{"compound": "Ti3TlN", "space_group": "Cmcm", "system": "(001) surface", "method": "r2SCAN", "E_surf [J m⁻²]": 1.85}
{"compound": "Sc3CoSi3", "space_group": "C2/m", "method": "r2SCAN, for the best-conducting or the mean polarisation", "remark": "above a zero of ε1 at 0.44 eV that is too damped to count", "lowest plasmon energy for the most conductive or the average polarisation [eV]": 16.83}
{"compound": "FeTiSbO₆", "space_group": "P4₂nm, no. 102", "method": "r2SCAN+U+rVV10", "highest magnetic moment on any atom [μB]": 4.03, "magnetization [T]": 0.00, "energy of the lowest non-ferromagnetic order relative to the ferromagnetic state [meV per magnetic atom]": -10}
{"compound": "Y₅W₂O₁₂", "space_group": "C2/m, no. 12", "method": "r2SCAN+U", "shear modulus μ [GPa]": 79, "Young's modulus [GPa]": 206}
{"compound": "PrTi2Ir2", "space_group": "I4/mmm", "method": "r2SCAN", "shear modulus μ [GPa]": 35, "Young's modulus [GPa]": 98}
{"compound": "kesterite Cu₂MgSnSe₄", "experimental value": "Cu2MgSnSe4 (tetragonal, I-42m): density 5.188 g/cm³ (polycrystal, directly measured)", "method": "HSE06", "calculated smallest direct gap [eV]": 1.10, "theoretical density [g/cc]": 5.00, "energy above the lowest-energy combination of other phases [meV atom⁻¹]": -2}
{"compound": "Ta₄CN (401̄)", "space_group": "C2/m, no. 12", "method": "r2SCAN", "E_surf [J m⁻²]": 2.96}
{"compound": "Al₂PN", "space_group": "P3̄m1, no. 164", "method": "r2SCAN", "formation energy per atom [eV atom⁻¹]": -0.80}
{"compound": "triclinic NiV₂O₆", "method": "derived from displacements and Berry phases for the dielectric response (r2SCAN+U)", "frequency of the softest polar mode [1/cm]": 140}
{"compound": "CdGa₄Sb₄S", "space_group": "I4̄, no. 82", "method": "r2SCAN", "formation energy per atom [eV atom⁻¹]": -0.24}
{"compound": "MgTe₂O₅", "space_group": "Pbcn, no. 60", "method": "r2SCANh", "calculated smallest direct gap [eV]": 3.38, "calculated band gap including spin-orbit coupling [eV]": 3.33, "theoretical density [g/cc]": 5.15, "energy above the lowest-energy combination of other phases [meV atom⁻¹]": 12}
{"compound": "BaSr₃Mn₄O₁₂", "space_group": "P6̄m2, no. 187", "method": "r2SCAN+U", "theoretical density [g/cc]": 5.64, "energy above the lowest-energy combination of other phases [meV atom⁻¹]": 15}
{"compound": "Li₂Fe₃F₈", "space_group": "C2/m, no. 12", "method": "HSE06", "remark": "the magnetic order is undecided", "total magnetic moment per atom [μ_B/atom]": 0.92}
{"compound": "Na₂HgSiTe₄", "space_group": "I4̄, no. 82", "method": "r2SCAN", "volume [Å³ per atom]": 35.5}
{"compound": "C38-type MnAlGe", "method": "r2SCAN", "intermediate-to-maximum principal plasma frequency ratio": 0.98, "fraction of incident solar radiation absorbed by a flat surface [%]": 50, "daylight transmittance at a film thickness of 200 nm [%]": 0.00, "Q_LSP (−ε′/ε″) at 555 nm": 0.00, "spectral reflectance at 555 nm [%]": 47, "variation of reflectance R with polarisation at 555 nm [points]": 5}
{"compound": "FeCo₄Al₃", "space_group": "Im3̄m, no. 229", "method": "r2SCAN", "highest magnetic moment on any atom [μB]": 2.84, "magnetization [T]": 0.65, "magnitude of the spin polarisation of the Fermi-level density of states [%]": 99, "energy of the lowest non-ferromagnetic order relative to the ferromagnetic state [meV per magnetic atom]": 52}